Simulation summary

| Compound | Symmetry | Method | Remark | Result |
|---|---|---|---|---|
| rhombohedral Cd2 Ga3 Zn3 | R32 | DFT-PBEsol | - | lowest optical phonon at the zone centre (negative if imaginary) 37.61 cm⁻¹ |
| tetragonal Fe1 Lu1 N1 Se1 | P4/mmm | DFT-r2SCAN | not the ground state | formation energy -0.7 eV/atom |